Computed values

Q: What does RPBE//rev-vdW-DF2 give for splitting of CHNH2* into co-products NH2* and CH* on the (111) face of iridium?
A: The activation barrier relative to the adsorbed reactant is 1.06 eV.

Task: estimate the PBE0-D3(BJ)//ωB97X-D3(BJ) result for the gas-phase dissociation SiH3(CF3) → SiH3 + CF3 (remark: not checked against measurements).
Answer: bond cleavage energy at 0 K 3.41 eV

Task: estimate the harmonic transition-state theory on r2SCAN+rVV10//rev-vdW-DF2 result for the reaction of CoCl* with H* forming Co* and HCl* on Co(0001) (remark: the same calculation in rev-vdW-DF2 missed its lab check on barriers; probably too high; no saddle, and the path may rise further).
Answer: log10 of the forward rate coefficient in s⁻¹ per surface site at 200 °C, for unit coverages of the reactants -7.0, log10 of the forward rate coefficient in s⁻¹ per surface site at 300 °C, for unit coverages of the reactants -3.1, log10 of the forward rate coefficient in s⁻¹ per surface site at 400 °C, for unit coverages of the reactants -0.4 and log10 of the reverse rate coefficient in s⁻¹ per surface site at 300 °C, for unit coverages of the reacting species 12.4

Q: What does dielectric-dependent range-separated hybrid r2SCAN give for an adatom of Te on free-standing monolayer 2H-WS2 (remark: such values missed their lab check)?
A: The trap level Et − Ev (0/+) is 0.17 eV, the trap depth Ec − Et (0/+) is 2.76 eV and the charge-state transition energy E(+1/0) on the absolute vacuum scale is -6.26 eV.

Q: What does r²SCAN give for GaAs (space group F-43m) (under a constant hydrostatic tension of 2 GPa, in tension along [100], other stresses relaxed, stress and strain counted from the hydrostatic state)?
A: The minimum Ga–As distance at maximum stress among atoms that are neighbors in the unstrained crystal is 2.71 Å and the max. Ga-As interatomic distance at max. stress (zero-strain neighbor list) is 2.71 Å.

Task: estimate the RPBE on r2SCAN geometries result for Mo_Hf in HfN (space group Fm-3m) (chemical potentials bounded by the elemental phases or spontaneous vacancy formation, competing compounds not considered) (remark: not checked against measurements).
Answer: defect formation energy of dissolved Mo, Hf-rich chemical potentials, bulk Mo reference 2.24 eV and defect formation energy of dissolved Mo, N-rich chemical potentials, bulk Mo reference 1.47 eV

Task: estimate the r2SCAN+rVV10 result for ZrO2 with the monoclinic P21/c structure, Sc acceptors on 6.25% of the cation sublattice, O-site vacancies (1.56%) providing charge compensation (σ = 0, single SQS configuration, Zr30Sc2O63).
Answer: monoclinic angle 99.3 degrees and volume/cation 35.04 Å³

Q: What does r2SCAN+rVV10 give for a Si dangling bond (backed by three Si, a model of the Pb1 centre) near the interface of Si4O5N2 on Si(001) (1.0 Å into the Si from interface 2, total charge 0, reaction: among the atoms of Si-F + H2O, a step that breaks Si-F and Si-O and forms Si-O and Si-F) (remark: one path at one site in one model; not checked against measurements)?
A: The energy of reaction (final minus initial state) is 0.80 eV.

Task: estimate the r2SCAN+rVV10 result for an R-stacked MoSe2(top)/WSe2(bottom) bilayer in the AbA BcB registry (sites lettered from the bottom, anions in capitals, strained to a common lattice, doped by two symmetric gates, carriers at 300 K, atoms held fixed, steps are vacuum above minus below, each extrapolated to the plane midway between the outermost atoms) (remark: this method missed its lab check).
Answer: potential step at an n-type carrier density of 3×10¹³ cm⁻² -237.2 mV

Task: estimate the r²SCAN result for Al-site W at the [001] symmetric tilt Σ5 (310) boundary in the L1₂ intermetallic Al3Sc (solute replacing Al at 3.3 Å from the GB plane, coverage of 1 atom per 1.06 nm²) (remark: not checked against measurements).
Answer: E_seg vs. substitutional solute in bulk Al3Sc (E_seg < 0: segregation favored) -0.35 eV

Q: What does PBE0-D3(BJ)/SMD//B3LYP-D4 give for the aqueous reaction of the OH⁻ ion with Ga(OH)2(H2O)–OSi(OH)3 (a molecular model of gallium silicate) to cleave the Ga–O linkage (hydrolytic pathway, 1 M etchant, 3 added explicit waters) (remark: this method missed its lab check; the change with temperature is unreliable; the metal has fewer neighbors than in many solids, so may react far more easily than its film; the metal may hold too few waters; ωB97M-V's barriers on metals are below measured ones; forms with a further bridge, which can be much lower, were left out)?
A: The log10 k (Eyring, per bond, k in s⁻¹, 80 °C, 1 M etchant) is 3.7.

Q: What does PW6B95-D3(BJ)//ωB97X-D3(BJ) give for the vapor-phase conversion of SiF4 and Al(CH3)3 into SiF3CH3 and Al(CH3)2F by exchange of ligands (remark: not checked against measurements)?
A: The ΔH of reaction at 298 K is -73.6 kJ mol⁻¹.